| Compound | Case | Functional | Remark | Result |
|---|---|---|---|---|
| Rh(CH2CHCH2)3 + TiCl4 → Rh(CH2CHCH2)2Cl + Ti(CH2CHCH2)Cl3 TS (ligand exchange, gas phase) | elementary reaction 1 of 2 in the spin-singlet route | ωB97X-D3(BJ) | - | magnitude of the imaginary frequency 120 cm-1; total Hirshfeld charge on the first reactant's atoms 0.43 e |
| transition state of the gas-phase oxygen transfer Ru(cymene) + N2O → RuO(cymene) + N2 | triplet path, step 1 of 2; cymene: p-cymene | ωB97X-D3(BJ) | - | magnitude of the imaginary frequency 62 cm-1; Ru-N distance (additional bond between the two reactants) 2.04 Å; Ru-N Mayer bond order (additional bond between the two reactants) 0.57; total Hirshfeld charge on the first reactant's atoms 0.45 e; net spin population on the first reactant's atoms 1.12 |
| gas-phase TS for protolytic formation of Ti(OH)2F2 from Ti(OH)F3 and H2O with release of HF | on the S = 0 spin surface | ωB97X-D3(BJ) | - | magnitude of the imaginary frequency 553 cm-1; total Hirshfeld charge on the first reactant's atoms -0.07 e |
| SiF4 + TiCl4 → SiClF3 + TiCl3F TS (ligand exchange, gas phase) | on the S = 0 spin surface | ωB97X-D3(BJ) | - | magnitude of the imaginary frequency 78 cm-1; total Hirshfeld charge on the first reactant's atoms -0.15 e |
| the transition state of the gas-phase ligand exchange Si(OCH3)4 + GeH4 → SiH(OCH3)3 + GeH3OCH3 | singlet path | ωB97X-D3(BJ) | - | magnitude of the imaginary frequency 72 cm-1; total Hirshfeld charge on the first reactant's atoms -0.07 e |
| the transition state of the gas-phase ligand exchange TaCl5 + Ga(CH3)3 → Ta(CH3)Cl4 + Ga(CH3)2Cl | singlet path, step 1 of 2 | ωB97X-D3(BJ) | - | magnitude of the imaginary frequency 21 cm-1; total Hirshfeld charge on the first reactant's atoms 0.18 e |
| transition state of the gas-phase reaction Hf(CH3)2Cp2 + HOSiH2OSiH2OH → Hf(OSiH2OSiH2OH)(CH3)2Cp + CpH | singlet path, step 1 of 2; path: direct proton transfer from the second OH; second reactant: a molecular model of a pair of neighbouring silanols; surface modeled: silica | ωB97X-D3(BJ) | - | magnitude of the imaginary frequency 1278 cm-1; Hf-O distance (additional bond between the two reactants) 2.16 Å; Hf-O Mayer bond order (additional bond between the two reactants) 0.55; total Hirshfeld charge on the first reactant's atoms -0.02 e |
| transition state of the gas-phase reaction Hf(CH3)2Cp2 + Si(OH)3(Si(OH)3) → Hf(Si(OH)3)(CH3)2Cp + Si(OH)3(cyclo[CHCHCHCHCH]) | singlet path; second reactant: a molecular model of an oxygen vacancy, which is an Si-Si bond; surface modeled: silica | ωB97X-D3(BJ) | another of the model's groups binds in the highest saddle, which may lie too low | magnitude of the imaginary frequency 96 cm-1; Hf-O distance (shorter additional bond between the two reactants) 2.28 Å; Hf-O Mayer bond order (shorter additional bond between the two reactants) 0.41; Hf-O distance (longer additional bond between the two reactants) 2.32 Å; Hf-O Mayer bond order (longer additional bond between the two reactants) 0.37; C-H distance (additional bond between the two reactants) 1.96 Å |
| abstraction TS for IrH(CO)4(g) + NH2(g) → Ir(CO)4(g) + NH3(g) | via the spin-doublet route | ωB97X-D3(BJ) | - | magnitude of the imaginary frequency 192 cm-1; total Hirshfeld charge on the first reactant's atoms 0.01 e; net spin population on the first reactant's atoms 0.17 |
| transition state of the gas-phase ligand exchange Ru(C2H5)Cp(CO)2 + Al(CH3)3 → Ru(C2H5)(CH3)(CO)2 + Al(CH3)2Cp | elementary reaction 1 of 2 in the spin-singlet route | ωB97X-V | - | magnitude of the imaginary frequency 121 cm-1; total Hirshfeld charge on the first reactant's atoms 0.19 e |
| GeH2(CH3)2 + Al(CH3)3 → GeH(CH3)3 + AlH(CH3)2 TS (ligand exchange, gas phase) | on the S = 0 spin surface | ωB97X-D3(BJ) | - | magnitude of the imaginary frequency 280 cm-1; Ge-Al distance (additional bond between the two reactants) 2.72 Å; Ge-Al Mayer bond order (additional bond between the two reactants) 0.25; total Hirshfeld charge on the first reactant's atoms 0.09 e |
| the transition state of the gas-phase oxidative addition Rh(Me-amd)(CO)2 + HF → RhH(Me-amd)F(CO)2 | singlet path; Me-amd: N,N'-dimethylacetamidinate | ωB97X-D3(BJ) | - | magnitude of the imaginary frequency 981 cm-1; total Hirshfeld charge on the first reactant's atoms 0.34 e |
| gas-phase TS for protolytic formation of WOI4 from WOClI3 and HI with release of HCl | on the S = 0 spin surface | ωB97X-D3(BJ) | - | magnitude of the imaginary frequency 410 cm-1; total Hirshfeld charge on the first reactant's atoms -0.14 e |
| transition state of the gas-phase protolysis Pt(MeCp)(CH3)3 + CH3SH → Pt(CH3S)(MeCp)(CH3)2 + CH4 | on the S = 0 spin surface | ωB97X-D3(BJ) | - | magnitude of the imaginary frequency 1229 cm-1; Pt-H distance (additional bond between the two reactants) 1.86 Å; Pt-H Mayer bond order (additional bond between the two reactants) 0.14; total Hirshfeld charge on the first reactant's atoms 0.07 e |
| saddle point for the gas-phase Ta(CH3)3Cl2 + Br → Ta(CH2)(CH3)2Cl2 + HBr abstraction reaction | via the spin-doublet route | ωB97X-D3(BJ) | - | magnitude of the imaginary frequency 40 cm-1; total Hirshfeld charge on the first reactant's atoms 0.11 e; net spin population on the first reactant's atoms 0.87 |
| the transition state of the gas-phase protolysis Sn(CH3)Cl3 + HCl → SnCl4 + CH4 | singlet path | ωB97X-D3(BJ) | - | magnitude of the imaginary frequency 1292 cm-1; total Hirshfeld charge on the first reactant's atoms 0.10 e |
| GeCl3CH3 + Al(CH3)3 → GeCl2(CH3)2 + Al(CH3)2Cl TS (ligand exchange, gas phase) | on the S = 0 spin surface | ωB97X-D3(BJ) | - | magnitude of the imaginary frequency 117 cm-1; total Hirshfeld charge on the first reactant's atoms 0.01 e |
| transition state of the gas-phase silylation Sc(Me-amd)Cp2 + SiH4 → Sc(SiH3)Cp2 + HMe-amd | singlet path; HMe-amd: N,N'-dimethylacetamidine, Me-amd: N,N'-dimethylacetamidinate | ωB97X-D3(BJ) | - | magnitude of the imaginary frequency 1335 cm-1; Sc-H distance (additional bond between the two reactants) 2.06 Å; Sc-H Mayer bond order (additional bond between the two reactants) 0.17; total Hirshfeld charge on the first reactant's atoms 0.13 e |
| gas-phase TS for protolytic formation of W(NH2)4Cl from W(NH2)3Cl2 and NH3 with release of HCl | via the spin-doublet route | ωB97X-D3(BJ) | - | magnitude of the imaginary frequency 573 cm-1; total Hirshfeld charge on the first reactant's atoms -0.11 e; net spin population on the first reactant's atoms 0.98 |
| oxidative addition (OA) saddle point of the gas-phase reaction Ni(CO)3 + HF → NiHF(CO)3 | on the S = 0 spin surface | ωB97X-D3(BJ) | - | magnitude of the imaginary frequency 726 cm-1; total Hirshfeld charge on the first reactant's atoms 0.29 e |
| Ta(CH3)3I2 + Al(CH3)3 → Ta(CH3)4I + Al(CH3)2I TS (ligand exchange, gas phase) | on the S = 0 spin surface | ωB97X-D3(BJ) | - | magnitude of the imaginary frequency 37 cm-1; total Hirshfeld charge on the first reactant's atoms 0.27 e |
| TS2 for Ge–O bond cleavage in Ge(OH)F2-OGe(OH)3 (GeO2 cluster model) by aqueous HF2⁻ | 3 further explicit waters, etchant at 1 mol/L, associative path; at this point: Ge-F forms and H transfer | B3LYP-D4/C-PCM | - | magnitude of the imaginary frequency 72 cm-1 |
| gas-phase protonolysis TS for MoI4 + (CH3)2NNH2 → Mo(CH3N(CH3)NH)I3 + HI | via the spin-triplet route | ωB97X-D3(BJ) | - | magnitude of the imaginary frequency 21 cm-1; total Hirshfeld charge on the first reactant's atoms -0.42 e; net spin population on the first reactant's atoms 1.94 |
| the transition state of the gas-phase protolysis SiH2(CH3)2 + H2 → SiH3CH3 + CH4 | singlet path | ωB97X-D3(BJ) | - | magnitude of the imaginary frequency 1591 cm-1; Si-H distance (additional bond between the two reactants) 1.65 Å; Si-H Mayer bond order (additional bond between the two reactants) 0.32; total Hirshfeld charge on the first reactant's atoms 0.04 e |